orthorhombic Ba₂AgO₃ (Immm), Pb_Ag center, x_Pb = 20% | HSE06 (remark: doubtful: the cell isn't fully relaxed) | density of states N(E) averaged over approximately EF ± 0.4 eV 0.003 states/eV per atom
monoclinic Ca₅Pd₂ (C2/c), (001)-oriented surface, slab thickness = 7.6 Å | HSE06 | density of states N(E) averaged over approximately EF ± 0.2 eV 0.484 states/eV per atom
Sc6Sn2Si (P-62m) | SOGGA (remark: doubtful: it includes the strain energy of another functional's geometry) | ΔHf -0.66 eV/atom
orthorhombic TiNb₂ (Cmcm), (001)-oriented surface, slab thickness = 4.7 Å | SevenNet-0 (machine-learned potential) | γ_surf 1.93 J/m²
monoclinic Cu₂ZnSiO₄ (C2/m) | r2SCAN+rVV10 | ΔHf -1.65 eV/atom
Ni (Fm-3m) | PBEsol+DMFT | max. long-lived d moment (PM state) 0.309 μB | largest instantaneous d-shell magnetic moment 1.038 μB | mass enhancement m*/m 2.203
orthorhombic Hf₂WIrO₈ (Cmm2) | LDA | density of states N(E) averaged over approximately EF ± 0.4 eV 0.208 states/eV per atom
orthorhombic SrPtIn (Pnma), (010)-oriented surface, slab thickness = 6.8 Å | r2SCAN | ⟨dNN⟩ 2.850 Å | slab thickness between the outermost nuclei 4.565 Å | minimum atomic pair distance r_min 2.734 Å
Mg3Zr4 (P63/m), (0001) surface, 12.4 Å film | mBEEF | workfunction 4.01 eV
tetragonal TaCo₄Al₃ (I4/mmm), (100)-oriented surface, slab thickness = 6.1 Å | r2SCAN | γ_surf 2.39 J/m²
orthorhombic Si₃C (Cmcm) | MACE-MPA-0 (machine-learned potential) (remark: doubtful: it relaxed to a cell whose proportions differ from the given one's by over 8%) | volume 14.7 Å³/atom
TlCdCl3 (Imma), Br substituting for Cl (site 2 of 2), 1 in 18 | HSE06 | theoretical largest eigenvalue gap in the neighborhood of the Fermi level 3.308 eV | theoretical energy of the lowest unoccupied state relative to the highest occupied state 3.308 eV
WV₃Se₈, Va_Se⁰ center (site 4 of 4) in a sheet, 36-site supercell | v2-sregTM (remark: doubtful) | workfunction 5.29 eV
Sr3Cu2Sn4 (C2/m), (110) surface, 8.5 Å film | r2SCAN | γ_surf 0.78 J/m²
cubic AgAl₇ (Fm-3m), Li_Ag center, on 1 of 4 sublattice sites | r2SCAN+SOC | density of states N(E) averaged over approximately EF ± 0.4 eV 0.334 states/eV per atom
tetragonal Y₂IrNi (P4/mmm), Ag_Ni center, on 1 of 8 sublattice sites | PBEsol | density of states N(E) averaged over approximately EF ± 0.4 eV 0.546 states/eV per atom
tetragonal Na₅CuO₂S (P4/mmm), Mg_Cu center, on 1 of 4 sublattice sites | r2SCAN | total magnetic moment per cell 1 μB | maximum local spin moment 0.040 μB
tetragonal Hf₅N₄ (I4/m), (100)-oriented surface, slab thickness = 7.1 Å | HSE06 | workfunction 2.61 eV
tetragonal SrMoO₄ (I4₁/amd) | PBEsol | ΔHf -2.60 eV/atom; vs experimental value: SrMoO4 (I41/a): formation enthalpy = -1544 kJ/mol
RbK2V3Cl18 (Imm2) | r2SCAN (remark: doubtful: it includes the strain energy of another functional's geometry) | KVCl₆–RbVCl₆ mixing energy (F-43m endmembers as reference) -0.023 meV/atom
hexagonal ZrRhAs (P-62m) | PET-OMat-S (machine-learned potential) | ΔHf -0.98 eV/atom
tetragonal YCu₄P₂ (P4₂/mnm), (001)-oriented surface, slab thickness = 3.7 Å | HISS | workfunction 3.26 eV
orthorhombic Mg₂Cd₃SeSTe₃ (C222₁) | DD-r2SCANH | theoretical energy band gap 2.37 eV
hexagonal LaRh₂ (P6₃/mmc) | r2SCAN | density of states N(E) averaged over approximately EF ± 0.4 eV 0.682 states/eV per atom
monoclinic YSc₄AlN₆ (Cm), Vac_N⁰ center (next to 2 Al and 4 Sc), 24 atoms per supercell, pure elements as reference | LDA (remark: doubtful: it includes the strain energy of another functional's geometry) | defect formation enthalpy ΔHf 3.76 eV
BaCaNi4Ge2 (P-6m2), Cu substituting for Ni (6-fold site), 1 in 16 | PET-OMat-S (machine-learned potential) | substitutional energy 0.26 eV
tetragonal ordered LaSe₀.₈S₀.₂ (I4/mmm), (110)-oriented surface, slab thickness = 6.0 Å | mBEEF | workfunction 2.67 eV
Ta5Nb3C2N2 (P3m1), neutral C vacancy (site 2 of 2), 48-atom cell | HSE06 | density of states N(E) averaged over approximately EF ± 0.4 eV 0.347 states/eV per atom
orthorhombic KAg₃F₆ (Cmmm) | PBEsol | volume 16.3 Å³/atom
Cd2Zn5Te7 (R3m), Hg substituting for Cd (site 1 of 2), 1 in 6 | r2SCAN | a-axis length 4.404 Å | c lattice constant 76.04 Å | average distance from the impurity site to the 4 nearest atoms 2.802 Å | volume change per atom 0.037 %
SrSiO3 (Pna21), (010) surface, 11.3 Å film | HSE12s | ionization potential 6.79 eV
tetragonal Si₆C₅Ge (P-4m2), Vac_C⁰ center (site 2 of 3), 48-site supercell | PBEsol | density of states N(E) averaged over approximately EF ± 0.4 eV 0.110 states/eV per atom